First-principles data

compound & symmetry & method & result \\
\hline
C8H9NO3 & P21 & r²SCAN+rVV10 shifted to the HSE06 gap & refractive index (589 nm, 34° from c) 1.57; real part of the refractive index for E ∥ b at 589 nm 1.79; index of refraction at 46° to the a-axis for a wavelength of 589 nm 2.13 \\
ZnBeTe2 & I-42d & r²SCAN shifted to the HSE06 gap + SOC & refractive index for 589 nm light polarised normal to the c axis 2.89; c-axis refractive index at 589 nm 2.86 \\
C$_{26}$H$_{24}$CoN$_{10}$O$_4$S$_4$ & P$\bar{1}$, No. 2 & r²SCAN+rVV10 shifted to the HSE06 gap & index of refraction at 589 nm along a principal axis tilted 45° from b 1.66; index of refraction at 24° to the a-axis for a wavelength of 589 nm 2.02; refractive index (589 nm, 23° from c) 2.41 \\
C8H14O12Zn & P-1 & r²SCAN+rVV10 shifted to the HSE06 gap & index of refraction at 589 nm along a principal axis tilted 37° from b 1.48; index of refraction at 34° to the a-axis for a wavelength of 589 nm 1.64; refractive index (589 nm, 35° from c) 1.89 \\
C$_2$H$_2$BF$_3$IN & P2$_1$/c, No. 14 & r²SCAN+rVV10 shifted to the HSE06 gap & real part of the refractive index for E ∥ b at 589 nm 1.61; index of refraction at 53° to the a-axis for a wavelength of 589 nm 1.64; refractive index (589 nm, 33° from c) 1.84 \\
Br$_8$Ga$_2$SrU & P2/m, No. 10 & r²SCAN+U shifted to the HSE06 gap & index of refraction at 43° to the a-axis for a wavelength of 589 nm 1.97; index of refraction at 589 nm along a principal axis tilted 8° from b 2.03; refractive index (589 nm, 45° from c) 2.20 \\
O$_{13}$P$_3$V$_3$ & P2$_1$/m, No. 11 & r²SCAN+U shifted to the HSE06 gap & principal refractive index at 589 nm (axis nearly normal to the ab plane) 1.55; real part of the refractive index for E ∥ b at 589 nm 1.97; index of refraction at 6° to the a-axis for a wavelength of 589 nm 2.02 \\
α-calcium chromite & - & r²SCAN+U shifted to the HSE06 gap & a-axis refractive index at 589 nm 2.05; real part of the refractive index for E ∥ b at 589 nm 1.97; c-axis refractive index at 589 nm 2.06 \\
LaNaO$_4$Ti & P4/nmm, No. 129 & r²SCAN shifted to the HSE06 gap & refractive index for 589 nm light polarised normal to the c axis 2.03; c-axis refractive index at 589 nm 2.08 \\
C$_{11}$H$_8$IN$_3$O & P$\bar{1}$, No. 2 & r²SCAN+rVV10 shifted to the HSE06 gap & index of refraction at 589 nm along a principal axis tilted 23° from b 1.61; index of refraction at 18° to the a-axis for a wavelength of 589 nm 2.00; refractive index (589 nm, 32° from c) 2.34 \\
ClF$_2$GeTl & P2$_1$/m, No. 11 & r²SCAN+rVV10 shifted to the HSE06 gap & principal refractive index at 589 nm (axis nearly normal to the ab plane) 1.89; real part of the refractive index for E ∥ b at 589 nm 1.94; index of refraction at 7° to the a-axis for a wavelength of 589 nm 2.13 \\
O$_8$PtRb$_3$Tl$_3$ & R$\bar{3}$m, No. 166 & r²SCAN shifted to the HSE06 gap & refractive index for 589 nm light polarised normal to the c axis 2.44; c-axis refractive index at 589 nm 2.06 \\
Tl2PbI2Cl2 & I4/mmm & r²SCAN+rVV10 shifted to the HSE06 gap & refractive index for 589 nm light polarised normal to the c axis 2.30; c-axis refractive index at 589 nm 2.64 \\
Ra2ZrSe4 & I4/mmm & r²SCAN+rVV10 shifted to the HSE06 gap & refractive index for 589 nm light polarised normal to the c axis 3.38; c-axis refractive index at 589 nm 3.23 \\
BaF$_7$NaZr & Pnma, No. 62 & r²SCAN shifted to the HSE06 gap & a-axis refractive index at 589 nm 1.53; real part of the refractive index for E ∥ b at 589 nm 1.54; c-axis refractive index at 589 nm 1.52 \\
Cl$_8$Pb$_2$U & C2/m, No. 12 & r²SCAN+rVV10 shifted to the HSE06 gap & real part of the refractive index for E ∥ b at 589 nm 1.87; refractive index (589 nm, 35° from c) 1.91; index of refraction at 16° to the a-axis for a wavelength of 589 nm 1.96 \\